## interstitial O in a-InGaZnO4 at a reduced density of 4.75 g/cm³, site-averaged, E_F at the CBM, relative to ½O2
HSE06 (relaxed in HSE06) results
remark: a learned potential made the glass; not checked against measurements, and a related check on crystals missed
defect formation energy, q = -1: 0.05 eV

## Al(N(CH3)2)2Cp adsorbed on Al/Cu-terminated η2-CuAl(001) (axes b < c < a)
optB88-vdW//rev-vdW-DF2 results
remark: the same calculation in rev-vdW-DF2 missed its lab check; an adsorbate's ring lies on the surface, and has nearly left its metal
formation energy E_f with respect to Al(N(CH3)2)2Cp(g): -3.39 eV
formation energy (reference phases: Al(s), CH4(g), NH3(g), H2(g)): 5.52 eV

## C-precovered Ir(111) (3.9 C per nm²) with adsorbed CHC, A = 1.03 nm²
rev-vdW-DF2 results
remark: this method missed its lab check on clean surfaces; the layer rearranges into a higher form than its reference, and a lower one may exist; the search may have missed a lower arrangement of the layer
formation energy ΔE_f with respect to gaseous CH4 and H2: 3.20 eV
change in adsorbate binding energy from the clean surface (positive = weakened, negative = strengthened): 0.69 eV

## atomic Si adsorbed on Si-terminated NiSi2(111) precovered with 15.6 Si per nm², A = 1.15 nm²
RPBE//rev-vdW-DF2 results
remark: the same calculation in rev-vdW-DF2 missed its lab check on clean surfaces; the surface itself rearranges
formation energy ΔE_f with respect to gaseous SiH4 and H2: 0.96 eV
change in adsorbate binding energy from the clean surface (positive = weakened, negative = strengthened): 0.94 eV

## cyclo-CCCHCHCHCH adsorption structure on Pt(111)
optB88-vdW//rev-vdW-DF2 results
remark: the same calculation in rev-vdW-DF2 missed its lab check
formation energy ΔE_f with respect to gaseous CH4 and H2: 6.16 eV

## single F-for-O substitution in an amorphous oxide with cation composition In:Ga:Zn = 1:1:2, O site, host bond lengths O–In 2.04 Å, O–Zn 2.07 Å, O–Zn 2.10 Å, O–In 2.17 Å, Fermi energy at the conduction-band edge, μ referenced to ½F2 and ½O2
HISS results
remark: a learned potential made the glass; not checked against measurements; one site in one model
defect formation energy, q = +1: -0.91 eV

## Me-amd adsorbed on Ru(10-15) precovered with 17.7 Si per nm², 1.69 nm² cell, Me-amd: N,N'-dimethylacetamidinate
r2SCAN+rVV10//rev-vdW-DF2 results
remark: the same calculation in rev-vdW-DF2 missed its lab check on clean surfaces; the surface itself rearranges; the layer rearranges into a lower form than its reference; the layer is metastable
E_f [CH4(g)/NH3(g)/H2(g) reference]: 2.68 eV

## gallium on the aluminum site near the interface of a-Al2O3 on a-InGaZnO4, 2.0 Å into the amorphous Al2O3 from interface 2, at a site bonded to 4 O, Fermi level at the VBM of amorphous InGaZnO4, against α-Ga and fcc Al
HSE06 results
remark: one site in one model; a hybrid's energy for a metal is a doubtful reference; not checked against measurements
formation energy (q = 0): 3.04 eV

## Zr(C2H4)Cl3 adsorbed on Al-terminated D023-ZrAl3(110)
r2SCAN+rVV10//rev-vdW-DF2 results
remark: the same calculation in rev-vdW-DF2 missed its lab check
formation energy (reference phases: Zr(s), CH4(g), HCl(g), H2(g)): -5.14 eV

## C_Si near the interface of SiO2 on polar 4H-SiC faces, structure model 3, 5.8 Å into the 4H-SiC from interface 1, the Si face, (0001), of 4H-SiC against SiO2, at a site bonded to 4 C, Fermi level at the VBM of 4H-SiC, against graphite and Si
HSE06 results
remark: one site in one model; not checked against measurements
formation energy (q = 0): 3.60 eV

## Si vacancy near the interface of a ZrO2/SiO2 stack on Si(001), 1.7 Å into the Si from interface 1, upper (001) face of Si against SiO2, site bonded to 4 Si, E_F at the Si VBM, vs. Si
r²SCAN results
remark: one site in one model; includes a wider rearrangement of the stack; not checked against measurements
formation energy (q = 0): 3.38 eV
formation energy (q = -1): 3.76 eV

## interstitial O in amorphous In-Ga-Zn oxide (In:Ga:Zn = 2:3:1), at a site where it rests at charge 0 as a peroxide ion, with O bonded to Ga at 1.97 Å, In at 2.33 Å, In at 2.57 Å, and O bonded to In at 2.28 Å, In at 2.43 Å, Fermi level at the conduction band minimum, against ½O2
DD-PBE0 results
remark: a learned potential made the glass; not checked against measurements, and a related check on crystals missed; one site in one model
defect formation energy, q = 0: 0.94 eV
defect formation energy, q = -2: -2.33 eV

## C2 adsorbed on the I-precovered (3.3 nm⁻²), Al/Co-terminated CoAl(110) surface, A = 0.91 nm²
optB88-vdW//rev-vdW-DF2 results
remark: the same calculation in rev-vdW-DF2 missed its lab check on clean surfaces
formation energy ΔE_f with respect to gaseous CH4 and H2: 3.30 eV

## RhO(CH2CHCH2) on the (100) surface of rhodium
optB88-vdW//rev-vdW-DF2 results
remark: the same calculation in rev-vdW-DF2 missed its lab check
formation energy (reference phases: Rh(s), CH4(g), H2O(g), H2(g)): 2.65 eV

## adsorbed H on CH2CHCH2-precovered (2.9 nm⁻²) Ni-terminated δ-Ni2Si(100) (cell axes ordered b < a < c), A = 1.05 nm²
rev-vdW-DF2 results
remark: this method missed its lab check on clean surfaces
formation energy referenced to gas-phase H2: -0.30 eV
change in adsorbate binding energy from the clean surface (positive = weakened, negative = strengthened): -0.03 eV

## C_i near the a-HfO2/a-InGaZn4O7 interface, 4.5 Å into the amorphous InGaZn4O7 from interface 2, bonded to 3 O at charge +4, bonded to 1 Ga + 2 O at charge +2, Fermi level at the VBM of amorphous InGaZn4O7, against graphite
HISS results
remark: one site in one model; not converged with the cell's size; not checked against measurements
formation energy (q = +4): -10.34 eV
formation energy (q = +2): -4.77 eV

## SiCl* on Si-terminated tetragonal WSi2(112) with O* preadsorbed at 12.1 nm⁻², A = 1.24 nm²
rev-vdW-DF2 results
remark: this method missed its lab check on clean surfaces; the surface itself rearranges; the layer rearranges into a higher form than its reference, and a lower one may exist; an adsorbed state may be short-lived; may include a further rebuilding of the surface
E_f [SiH4(g)/HCl(g)/H2(g) reference]: -0.57 eV
change in adsorbate binding energy from the clean surface (positive = weakened, negative = strengthened): 0.55 eV

## CH3CHCH2NCH3 adsorbed on the Al/Cu-terminated (101) surface of θ-CuAl2
rev-vdW-DF2 results
remark: this method missed its lab check; the surface itself rearranges
E_f [CH4(g)/NH3(g)/H2(g) reference]: 2.73 eV

## As on Al's site near the interface of Al2O3 on cation-terminated In0.5Ga0.5As(001), 2.1 Å into the amorphous Al2O3 from interface 1, the upper cation-terminated (001) face of In0.5Ga0.5As against Al2O3, at a site bonded to 6 O, Fermi level at the VBM of In0.5Ga0.5As, against grey As and fcc Al
r²SCAN results
remark: one site in one model; not checked against measurements
formation energy (q = +2): 6.56 eV
formation energy (q = +1): 6.89 eV

## Al(acac) adsorbed on Al/Ru-terminated RuAl(110), acac: acetylacetonate
RPBE//rev-vdW-DF2 results
remark: the same calculation in rev-vdW-DF2 missed its lab check
formation energy (reference phases: Al(s), CH4(g), H2O(g), H2(g)): 3.72 eV

## H interstitial close to the Ge(001)/HfO2 interface, 3.8 Å into the amorphous HfO2 from interface 1, the upper (001) face of Ge against HfO2, bonded to 1 O at charge +1, bonded to 3 Hf at charge -1, Fermi level at the VBM of Ge, against H2 molecules
HISS results
remark: one site in one model; includes a wider rearrangement of the stack; its depth differs with its charge; not checked against measurements
formation energy (q = +1): -1.37 eV

## adsorbate cyclo[CCCHCHCH] on a Ti5Si3(0001) slab with Si and Ti both in the terminating layer
RPBE//rev-vdW-DF2 results
remark: the same calculation in rev-vdW-DF2 missed its lab check; the program warned about an electronic state
formation energy ΔE_f with respect to gaseous CH4 and H2: 5.67 eV

## Hf(N(CH3)2)2(NH2)Cp adsorbed on Hf/N-terminated HfN(100)
rev-vdW-DF2 results
remark: this method missed its lab check
formation energy (reference phases: Hf(s), CH4(g), NH3(g), H2(g)): 3.81 eV

## surface-bound Al(N(CH3)2)3Cl on Ni2Al3(10-11) with aluminum termination
r2SCAN+rVV10//rev-vdW-DF2 results
remark: the same calculation in rev-vdW-DF2 missed its lab check
formation energy w.r.t. Al(s) + CH4(g) + NH3(g) + HCl(g) + H2(g): 0.49 eV

## O vacancy near the interface of Hf0.5Zr0.5O2/SiO2 on the Si(001) substrate, 2.2 Å into the amorphous SiO2 from interface 4, the lower (001) face of Si against SiO2, at a site bonded to 2 Si, Fermi level at the VBM of Si, against O2 molecules
r²SCAN results
remark: one site in one model; not checked against measurements
formation energy (q = +1): 5.89 eV
formation energy (q = 0): 5.30 eV

## Ga_As defect near the interface between Al2O3 and As-terminated GaAs(001), 6.5 Å into the GaAs from interface 2, the lower As-terminated (001) face of GaAs against Al2O3, at a site bonded to 4 Ga, Fermi level at the VBM of GaAs, against α-Ga and grey As
HSE06 results
remark: one site in one model; a hybrid's energy for a metal is a doubtful reference; not checked against measurements
formation energy (q = -1): 2.89 eV
formation energy (q = -2): 3.69 eV

## SiH3SiHSiH3 adsorbed on the (110) facet of Mo5Si3 with Si as the terminating layer
optB88-vdW//rev-vdW-DF2 results
remark: the same calculation in rev-vdW-DF2 missed its lab check
formation energy ΔE_f with respect to gaseous SiH4 and H2: -1.32 eV

## O interstitial near the interface between HfO2/SiO2 and Si0.5Ge0.5(001) strained to Si, 6.7 Å into the Si0.5Ge0.5 from interface 1, the upper (001) face of Si0.5Ge0.5 against SiO2, bonded to 2 Si at charge 0, Fermi level at the VBM of Si0.5Ge0.5, against O2 molecules
HSE06 results
remark: one site in one model; not converged with the cell's size; not checked against measurements
formation energy (q = 0): -2.89 eV

## Al on In's site near the interface of amorphous Al2O3 on amorphous In3GaZn2O8, 3.1 Å into the amorphous In3GaZn2O8 from interface 1, at a site bonded to 4 O, Fermi level at the VBM of amorphous In3GaZn2O8, against fcc Al and tetragonal In
HSE06 results
remark: one site in one model; includes a wider rearrangement of the stack; a hybrid's energy for a metal is a doubtful reference; not checked against measurements
formation energy (q = 0): -3.65 eV

## interstitial O near the SiO2/Si0.75Ge0.25(001) interface, with Si0.75Ge0.25 strained to match Si, 1.8 Å into the Si0.75Ge0.25 from interface 1, bonded to 2 Si at charge 0, bonded to 2 Si at charge -2, Fermi level at the VBM of Si0.75Ge0.25, against O2 molecules
HSE06 results
remark: one site in one model; the defect moves or rebonds away from this site; not checked against measurements
formation energy (q = 0): -3.79 eV

## Ni(CH3C(CH2)CH3)Cl adsorbed on Al-terminated NiAl(100)
rev-vdW-DF2 results
remark: this method missed its lab check; a bond is so stretched that an adsorbate may be little more than its pieces
formation energy (reference phases: Ni(s), CH4(g), HCl(g), H2(g)): -0.31 eV

## O interstitial near the m-HfO2(001)/a-SiO2 interface, 2.2 Å into the monoclinic HfO2 from interface 1, bonded to 2 Hf + 1 O at charge +2, bonded to 2 Hf + 1 Si at charge -2, Fermi level at the VBM of monoclinic HfO2, against O2 molecules
r²SCAN results
remark: one site in one model; its depth differs with its charge; not checked against measurements
formation energy (q = +1): 0.10 eV